DFT results

According to r2SCAN, an O atom (bonded to 1 In and 2 Ga; 2.37 Å from the defect) at an O vacancy holding one H (charge -1; as H on metal; the missing O was bonded to 2 In, 1 Ga and 1 Zn; nearest metals Zn at 1.7 Å, Ga at 1.7 Å, In at 2.0 Å, In at 2.3 Å and Zn at 3.2 Å) in amorphous InGaZnO4 (cooled at 3 K/ps) (remark: such values missed their lab check; a learned potential made the glass; it may ionize in a larger cell; metals trap two of the electrons, and in HSE06 such forms are almost never as stable as charge +1) has a quadrupole coupling C_Q of ¹⁷O of 3.71 MHz and a field-gradient asymmetry η of 0.82.

According to HSE06 on r2SCAN geometries, an O atom (bonded to 3 In and 1 Zn; 2.95 Å from the defect) at interstitial H (charge -1; as a hydroxyl; nearest metals Zn at 2.4 Å, Zn at 2.5 Å, Zn at 2.5 Å, Zn at 2.5 Å and Zn at 2.6 Å) in indium zinc oxide (amorphous, 1 In per 5 Zn) (remark: such values missed their lab check; a learned potential made the glass; it may ionize in a larger cell; metals trap two of the electrons, and in HSE06 such forms are almost never as stable as charge +1) has a quadrupole coupling C_Q of ¹⁷O of 3.46 MHz.

At the LAK on r2SCAN geometries level, an O atom (bonded to 1 In, 1 Ga and 1 Zn; 1.65 Å from the defect) at interstitial H (charge -1; as a hydroxyl; nearest metals Ga at 2.4 Å, Zn at 2.4 Å, Zn at 2.6 Å, Zn at 2.7 Å and Zn at 2.9 Å) in a-In–Ga–Zn–O with cation ratio In:Ga:Zn = 2:1:2 (remark: such values missed their lab check; a learned potential made the glass; metals trap two of the electrons, and in HSE06 such forms are almost never as stable as charge +1; includes a lasting rearrangement of the glass) shows a quadrupole coupling C_Q of ¹⁷O of 4.20 MHz.

At the r2SCAN level, an O atom (bonded to 1 In and 2 Ga; 3.17 Å from the defect) at interstitial H (charge -1; as H on metal; nearest metals Zn at 1.7 Å, In at 1.8 Å, Ga at 2.8 Å, In at 3.2 Å and Zn at 3.2 Å) in a-In–Ga–Zn–O with cation ratio In:Ga:Zn = 1:3:2 (remark: such values missed their lab check; a learned potential made the glass; the structure isn't a minimum in HSE06; usually not the lowest form at this charge) shows a quadrupole coupling C_Q of ¹⁷O of 5.35 MHz and a field-gradient asymmetry η of 0.40.

According to r2SCAN, an O atom (bonded to 1 In and 2 Ga at 1.83 to 2.22 Å) in indium gallium oxide (amorphous, 3 In per 1 Ga) (defect-free, quenched sample 1) (remark: such values missed their lab check; a learned potential made the glass) has a quadrupole coupling C_Q of ¹⁷O of 6.25 MHz and a field-gradient asymmetry η of 0.30.

At the LAK on r2SCAN geometries level, an O atom (bonded to 2 In and 1 Ga; 2.64 Å from the defect) at an O vacancy holding two H (charge +2; as one H on metal and a hydroxyl; the missing O was bonded to 2 In and 1 Ga; nearest metals Ga at 1.8 Å, In at 2.2 Å, In at 2.4 Å, Ga at 3.4 Å and Zn at 3.5 Å) in a-In–Ga–Zn–O with cation ratio In:Ga:Zn = 3:1:2 (remark: such values missed their lab check; a learned potential made the glass; the sign means little, as η is near 1) shows a quadrupole coupling C_Q of ¹⁷O of -4.81 MHz.

According to r2SCAN, an O atom (bonded to 2 In, 1 Ga and 1 Zn; 3.11 Å from the defect) at an O vacancy holding one H (charge -1; as H on metal; the missing O was bonded to 2 In and 2 Zn; nearest metals Zn at 2.0 Å, In at 2.3 Å, In at 2.4 Å, Ga at 2.5 Å and Zn at 2.6 Å) in a-In–Ga–Zn–O with cation ratio In:Ga:Zn = 3:1:1 (remark: such values missed their lab check; a learned potential made the glass; it may ionize in a larger cell; metals trap two of the electrons, and in HSE06 such forms are almost never as stable as charge +1) has a quadrupole coupling C_Q of ¹⁷O of 2.92 MHz and a field-gradient asymmetry η of 0.36.

According to r2SCAN, an O atom (bonded to 2 In and 2 Zn; 3.40 Å from the defect) at an O vacancy (charge 0; the missing O was bonded to 2 In and 3 Zn; nearest metals Zn at 1.7 Å, In at 2.0 Å, Zn at 2.2 Å, Zn at 2.6 Å and In at 2.6 Å) in amorphous In-Zn oxide (In:Zn = 1:1) (remark: such values missed their lab check; a learned potential made the glass) has a quadrupole coupling C_Q of ¹⁷O of -2.25 MHz and a field-gradient asymmetry η of 0.51.

At the LAK on r2SCAN geometries level, an O atom (bonded to 2 Ga and 1 Zn; 3.47 Å from the defect) at interstitial H (charge +1; as a hydroxyl; nearest metals Ga at 2.3 Å, Zn at 2.6 Å, Ga at 2.9 Å, In at 3.1 Å and Ga at 3.2 Å) in a-In–Ga–Zn–O with cation ratio In:Ga:Zn = 2:2:1 (remark: such values missed their lab check; a learned potential made the glass; includes a lasting rearrangement of the glass; the sign means little, as η is near 1) shows a quadrupole coupling C_Q of ¹⁷O of 4.88 MHz.

According to r2SCAN, an O atom (neighbours Ga at 1.82 Å (which has 4 O), In at 2.06 Å (4 O), In at 2.24 Å (5 O); 3.21 Å from the defect) at an O vacancy (charge +2; the missing O was bonded to 2 Ga and 1 Zn; nearest metals Zn at 2.1 Å, Ga at 2.7 Å, Ga at 2.9 Å, Ga at 3.3 Å and Ga at 3.3 Å) in amorphous In-Ga-Zn oxide (In:Ga:Zn = 1:2:1) (remark: such values missed their lab check; a learned potential made the glass; includes a lasting rearrangement of the glass; the sign means little, as η is near 1) has a quadrupole coupling C_Q of ¹⁷O of 4.72 MHz and a field-gradient asymmetry η of 0.93.

According to HSE06 on r2SCAN geometries, an O atom (bonded to 4 In; 3.49 Å from the defect) at an O vacancy (charge +2; the missing O was bonded to 3 In and 1 Zn; nearest metals In at 2.4 Å, In at 2.5 Å, Zn at 2.7 Å, In at 2.9 Å and Zn at 3.1 Å) in a-In–Ga–Zn–O with cation ratio In:Ga:Zn = 5:1:6 (remark: such values missed their lab check; a learned potential made the glass) has a quadrupole coupling C_Q of ¹⁷O of 2.41 MHz.

According to HSE06 on r2SCAN geometries, an O atom (bonded to 3 Ga and 1 Zn at 1.87 to 2.27 Å) in amorphous Ga-Zn oxide (Ga:Zn = 1:1) (defect-free, quenched sample 1) (remark: such values missed their lab check; a learned potential made the glass) has a quadrupole coupling C_Q of ¹⁷O of -1.70 MHz.